Calculated properties

| Compound | Space group | System | Functional | Remark | Result | measured |
|---|---|---|---|---|---|---|
| Ni₂CuAgO₄ | P-6m2 | - | PBEsol | - | density 6.897 g/cm³; mean distance to the nearest neighbour 1.905 Å; lattice constant a 2.900 Å; lattice constant c 11.66 Å; mean distance from the Ni site to its 6 nearest neighbours 1.935 Å | - |
| Mg2Hf3GeO10 | Cm | - | r2SCAN | - | density 6.718 g/cm³; mean distance to the nearest neighbour 1.964 Å; lattice constant a 10.14 Å; lattice constant b 3.894 Å; lattice constant c 10.23 Å; β of the conventional cell 91.39 ° | - |
| Al₃NAs₂ | P3m1 | - | r2SCAN | - | density 3.694 g/cm³; mean distance to the nearest neighbour 2.175 Å; lattice constant a 3.717 Å; lattice constant c 9.198 Å; mean distance from the Al site to its first shell of neighbours 2.267 Å | - |
| Bi₂BaS₂O₄ | C2 | - | HSE06 | - | density 6.196 g/cm³; mean distance to the nearest neighbour 2.273 Å; lattice constant a 5.889 Å; lattice constant b 10.24 Å; lattice constant c 6.104 Å; β of the conventional cell 95.85 ° | - |
| TaScN₂O | Pmc2₁ | - | r2SCAN | - | density 7.433 g/cm³; mean distance to the nearest neighbour 2.003 Å; lattice constant a 3.813 Å; lattice constant b 5.565 Å; lattice constant c 5.683 Å; mean distance from the Sc site to its 6 nearest neighbours 2.310 Å | - |
| cubic lithium sulfide | - | - | PBEsol | - | density 1.687 g/cm³; mean distance to the nearest neighbour 2.449 Å; lattice constant a 5.655 Å; mean distance from the Li site to its 4 nearest neighbours 2.449 Å | density = 1.64 g/cm³, a = 5.721 Å (cubic) |
| Ga2Al2N3P | P3m1 | - | r2SCAN | - | density 4.331 g/cm³; mean distance to the nearest neighbour 1.963 Å; lattice constant a 3.297 Å; lattice constant c 10.85 Å; mean distance from the Ga site to its first shell of neighbours 2.078 Å | - |
| In₂PdLaSi | Imm2 | - | r2SCAN | - | density 7.522 g/cm³; mean distance to the nearest neighbour 2.739 Å; lattice constant a 4.296 Å; lattice constant b 4.450 Å; lattice constant c 11.62 Å; mean distance from the In site to its first shell of neighbours 2.745 Å | - |
| PbVZr | I4/mmm | - | r2SCAN | - | density 9.488 g/cm³; mean distance to the nearest neighbour 2.848 Å; lattice constant a 4.012 Å; lattice constant c 15.19 Å; mean distance from the Pb site to its 9 nearest neighbours 2.879 Å | - |
| FeGe₃Se₂Te₂ | Cm | - | PBEsol | not the ground state | density 6.484 g/cm³; mean distance to the nearest neighbour 2.704 Å; lattice constant a 13.11 Å; lattice constant b 3.967 Å; lattice constant c 6.876 Å; β of the conventional cell 100.3 ° | - |
| Cd₄MgSe₅ | I-4 | - | r2SCAN | - | density 5.098 g/cm³; mean distance to the nearest neighbour 2.614 Å; lattice constant a 9.636 Å; lattice constant c 6.096 Å; mean distance from the Se site to its 4 nearest neighbours 2.639 Å | - |
| rock-salt tantalum carbide | - | +4.5% uniaxial deformation along [110] | r2SCAN | - | density 14.11 g/cm³; mean distance to the nearest neighbour 2.218 Å; shortest distance from C to its first shell of neighbours 2.218 Å; longest distance from C to its first shell of neighbours 2.265 Å; mean transverse strain -1.084 % | unstrained TaC (Fm-3m): density = 14.3 g/cm³ (298 K) |
| Mo₃HfN₄ | I4/mmm | - | r2SCAN | - | density 10.35 g/cm³; mean distance to the nearest neighbour 2.167 Å; lattice constant a 4.391 Å; lattice constant c 8.697 Å; mean distance from the Mo site to its 6 nearest neighbours 2.186 Å | - |
| ZrY₂O₃ | I4/mmm | - | r2SCAN | - | density 6.583 g/cm³; mean distance to the nearest neighbour 2.308 Å; lattice constant a 3.341 Å; lattice constant c 14.32 Å; mean distance from the O site to its 6 nearest neighbours 2.378 Å | - |
| magnesium bromide | P6₃mc | - | r²SCAN+D3(BJ) | - | density 3.864 g/cm³; mean distance to the nearest neighbour 2.664 Å; lattice constant a 3.819 Å; lattice constant c 12.53 Å; mean distance from the Br site to its 3 nearest neighbours 2.664 Å | MgBr2 (trigonal, P-3m1): density = 3.72 g/cm³ |
| Zn₂CdMgTe₂Se₂ | C2 | - | r2SCAN | - | density 5.030 g/cm³; mean distance to the nearest neighbour 2.562 Å; lattice constant a 13.68 Å; lattice constant b 6.045 Å; lattice constant c 6.059 Å; β of the conventional cell 116.2 ° | - |